Simulation summary

We ran r²SCAN on SrTe2O7 [Imma] and found that its density is 5.46 g/cm³, its energy above competing phases is 25 meV/atom and its cohesive energy is 4.15 eV/atom.
When GdCrS3 [Pnma] is calculated with PBE, the theoretical least direct gap is 0.47 eV.